First-principles data

Crystal  Symmetry  Functional  Result
ordered La<sub>2</sub>AgGa<sub>0.5</sub>Al<sub>0.5</sub>  R-3m, #166  r2SCAN  per-atom electron population of the occupied La(5d) states 2.1; band center ε_5d − E<sub>F</sub> of occupied La states -1.77 eV; per-atom electron population of the occupied La(4f) states 0.1; band center ε_4f − E<sub>F</sub> of occupied La states -1.17 eV; per-atom electron population of the occupied Ag(4d) states 9.7; band center ε_4d − E<sub>F</sub> of occupied Ag states -4.96 eV
AgAuV<sub>2</sub>S<sub>4</sub>  P-3m1, #164  r2SCAN  per-atom electron population of the occupied S(3p) states 4.5; occupied S 3p band center relative to the valence band maximum -4.26 eV
strontiohurlbutite (SrBe<sub>2</sub>(PO<sub>4</sub>)<sub>2</sub>)  -  r2SCAN  per-atom electron population of the occupied P(3p) states 1.1; occupied P 3p band center relative to the valence band maximum -5.07 eV; per-atom electron population of the occupied O(2p) states 5.1; occupied O 2p band center relative to the valence band maximum -2.68 eV
Li<sub>3</sub>Tm<sub>3</sub>ZrS<sub>8</sub>  R-3m, #166  r2SCAN  per-atom electron population of the occupied Tm(5d) states 1.8; per-atom electron population of the occupied Zr(4d) states 2.5; per-atom electron population of the occupied S(3p) states 4.8; occupied S 3p band center relative to the valence band maximum -1.93 eV
Rb2Pb3Cl8  C2/m  r2SCAN+rVV10  per-atom electron population of the occupied Rb(4p) states 6.0; occupied Rb 4p band center relative to the valence band maximum -8.90 eV; per-atom electron population of the occupied Pb(6s) states 2.0; occupied Pb 6s band center relative to the valence band maximum -5.67 eV; per-atom electron population of the occupied Pb(6p) states 1.2; per-atom electron population of the occupied Cl(3p) states 5.6
Ba<sub>3</sub>Y<sub>2</sub>WO<sub>9</sub>  P-3m1, #164  r2SCAN  per-atom electron population of the occupied O(2p) states 5.1; occupied O 2p band center relative to the valence band maximum -1.84 eV
Sc<sub>8</sub>FeAl<sub>2</sub>  C2/m, #12  r2SCAN  per-atom electron population of the occupied Sc(3d) states 1.9; band center ε_3d − E<sub>F</sub> of occupied Sc states -1.13 eV; per-atom electron population of the occupied Fe(3d) states 7.0; band center ε_3d − E<sub>F</sub> of occupied Fe states -1.51 eV; per-atom electron population of the occupied Al(3p) states 2.8; band center ε_3p − E<sub>F</sub> of occupied Al states -1.97 eV
VNiRuPt  Pmmm, #47  r2SCAN  per-atom electron population of the occupied V(3d) states 3.8; band center ε_3d − E<sub>F</sub> of occupied V states -2.56 eV; per-atom electron population of the occupied Ni(3d) states 8.7; band center ε_3d − E<sub>F</sub> of occupied Ni states -2.23 eV; per-atom electron population of the occupied Ru(4d) states 7.4; band center ε_4d − E<sub>F</sub> of occupied Ru states -2.95 eV
Ba<sub>3</sub>Ta<sub>6</sub>Si<sub>4</sub>O<sub>26</sub>  P-62m, #189  r2SCAN  per-atom electron population of the occupied O(2p) states 5.1; occupied O 2p band center relative to the valence band maximum -2.44 eV
Sc<sub>5</sub>NiRu<sub>4</sub>  P4/mmm, #123  r2SCAN  per-atom electron population of the occupied Sc(3d) states 1.8; band center ε_3d − E<sub>F</sub> of occupied Sc states -1.86 eV; per-atom electron population of the occupied Ni(3d) states 8.9; band center ε_3d − E<sub>F</sub> of occupied Ni states -1.76 eV; per-atom electron population of the occupied Ru(4d) states 7.6; band center ε_4d − E<sub>F</sub> of occupied Ru states -1.72 eV
Au<sub>4</sub>Bi<sub>3</sub>Sb  Pm-3m, #221  r2SCAN+rVV10  per-atom electron population of the occupied Sb(5s) states 1.9; band center ε_5s − E<sub>F</sub> of occupied Sb states -9.26 eV; per-atom electron population of the occupied Sb(5p) states 3.4; band center ε_5p − E<sub>F</sub> of occupied Sb states -3.30 eV
Hf<sub>2</sub>NiZn  P4/mmm, #123  r2SCAN  per-atom electron population of the occupied Hf(5d) states 3.4; band center ε_5d − E<sub>F</sub> of occupied Hf states -2.31 eV; per-atom electron population of the occupied Ni(3d) states 8.8; band center ε_3d − E<sub>F</sub> of occupied Ni states -2.39 eV; per-atom electron population of the occupied Zn(3d) states 9.9; band center ε_3d − E<sub>F</sub> of occupied Zn states -7.50 eV
Mn3P  I-4  r2SCAN  per-atom electron population of the occupied Mn(3d) states 5.7; band center ε_3d − E<sub>F</sub> of occupied Mn states -2.74 eV; per-atom electron population of the occupied P(3p) states 4.1; band center ε_3p − E<sub>F</sub> of occupied P states -5.24 eV
FeNi<sub>2</sub>Ga<sub>3</sub>  P4/mmm, #123  r2SCAN  per-atom electron population of the occupied Fe(3d) states 6.8; band center ε_3d − E<sub>F</sub> of occupied Fe states -2.78 eV; per-atom electron population of the occupied Ni(3d) states 8.9; band center ε_3d − E<sub>F</sub> of occupied Ni states -2.23 eV; per-atom electron population of the occupied Ga(4s) states 1.1; band center ε_4s − E<sub>F</sub> of occupied Ga states -7.85 eV
FePt  C2/m, #12  r2SCAN  per-atom electron population of the occupied Fe(3d) states 6.5; band center ε_3d − E<sub>F</sub> of occupied Fe states -3.33 eV; per-atom electron population of the occupied Pt(5d) states 9.0; band center ε_5d − E<sub>F</sub> of occupied Pt states -3.77 eV
beta-CeZnPO  -  r2SCAN  per-atom electron population of the occupied P(3p) states 4.5; occupied P 3p band center relative to the valence band maximum -3.52 eV; per-atom electron population of the occupied O(2p) states 4.7; occupied O 2p band center relative to the valence band maximum -4.79 eV
Ag2 O4 Tb1  C2/c  r2SCAN  per-atom electron population of the occupied Ag(4d) states 9.2; occupied Ag 4d band center relative to the valence band maximum -4.50 eV; per-atom electron population of the occupied Tb(5d) states 1.1; occupied Tb 5d band center relative to the valence band maximum -3.74 eV; per-atom electron population of the occupied O(2p) states 4.9; occupied O 2p band center relative to the valence band maximum -3.22 eV
Ca<sub>3</sub>GaSb<sub>3</sub>  Pnma, #62  r2SCAN+rVV10  per-atom electron population of the occupied Ga(4s) states 1.2; band center ε_4s − E<sub>F</sub> of occupied Ga states -7.36 eV; per-atom electron population of the occupied Ga(4p) states 2.2; per-atom electron population of the occupied Sb(5s) states 1.7; band center ε_5s − E<sub>F</sub> of occupied Sb states -9.13 eV; per-atom electron population of the occupied Sb(5p) states 4.4
Eu4MgTi3O12  P-1  r2SCAN  per-atom electron population of the occupied O(2p) states 4.9; band center ε_2p − E<sub>F</sub> of occupied O states -4.22 eV
C<sub>11</sub>H<sub>17</sub>ClO<sub>3</sub>Pd  P-1, #2  r2SCAN+rVV10  per-atom electron population of the occupied O(2p) states 4.5; occupied O 2p band center relative to the valence band maximum -3.70 eV; per-atom electron population of the occupied Cl(3p) states 5.5; occupied Cl 3p band center relative to the valence band maximum -2.61 eV
MoNiIr  P2<sub>1</sub>/m, #11  r2SCAN  per-atom electron population of the occupied Mo(4d) states 5.3; band center ε_4d − E<sub>F</sub> of occupied Mo states -3.07 eV; per-atom electron population of the occupied Ni(3d) states 8.8; band center ε_3d − E<sub>F</sub> of occupied Ni states -2.04 eV; per-atom electron population of the occupied Ir(5d) states 7.8; band center ε_5d − E<sub>F</sub> of occupied Ir states -3.81 eV
Ni<sub>2</sub>RuRh<sub>3</sub>  Fddd, #70  r2SCAN  per-atom electron population of the occupied Ni(3d) states 8.7; band center ε_3d − E<sub>F</sub> of occupied Ni states -2.07 eV; per-atom electron population of the occupied Ru(4d) states 7.2; band center ε_4d − E<sub>F</sub> of occupied Ru states -3.16 eV; per-atom electron population of the occupied Rh(4d) states 8.2; band center ε_4d − E<sub>F</sub> of occupied Rh states -3.26 eV
NbFe<sub>3</sub>  P6<sub>3</sub>/mmc, #194  r2SCAN  per-atom electron population of the occupied Nb(4d) states 4.3; band center ε_4d − E<sub>F</sub> of occupied Nb states -2.64 eV; per-atom electron population of the occupied Fe(3d) states 6.8; band center ε_3d − E<sub>F</sub> of occupied Fe states -2.71 eV
Sc<sub>5</sub>Ag<sub>4</sub>Ga  P4/mmm, #123  r2SCAN  per-atom electron population of the occupied Ga(4p) states 2.6; band center ε_4p − E<sub>F</sub> of occupied Ga states -2.41 eV